Simulation summary

Calculations on a neutral Va_Ir center (site 1 of 3) in Sr₂Ir₄InGe₃ in P4̄m2 (30-atom cell, μi = μi(pure element)) with SevenNet-l3i5 (machine-learned potential) yield an energy of formation of 0.82 eV. With PBEsol, we obtain for a neutral Ar interstitial in SrPt3P in C2/m (30-atom cell, from the pure elements) an energy of formation of 4.77 eV. With r²SCAN, we obtain for a Zn_Pd center (site 4 of 4) in ZrMn₂Pd₉ in P4/mmm (1 in every 18 substituted) (remark: doubtful: it includes the strain energy of another functional's geometry) a ΔE_sub of -0.41 eV. With HSE06, we obtain for Y₄Sb₃Bi in I4/mmm (remark: doubtful: the average over energy may be far from the value at the Fermi level itself, and can even change the other way) an average DOS within approximately ±0.4 eV of the Fermi level of 0.094 states/eV per atom. Calculations on an atomically thin sheet of CoCl₃ (cobalt(III) chloride) in C2/m (3-layer) with LDA yield an E_vac − E_VBM of 6.57 eV. With r²SCAN, we obtain for Sr₂PbZr₃F₁₈ in Immm (remark: doubtful) a hole effective mass (harmonic mean over directions) of 1.633 mₑ. With PBEsol, we obtain for the (110) surface of NiAu4 in I4/m (8.9 Å film) a vacuum work function of 5.20 eV. Calculations on a neutral Mo vacancy (site 3 of 3) in Nb3Mo9Al4 in P-4m2 (32-atom cell) with r²SCAN yield an average outward displacement of the defect's nearest neighbors of -0.001 Å and a maximum change in position of a host atom of 0.160 Å.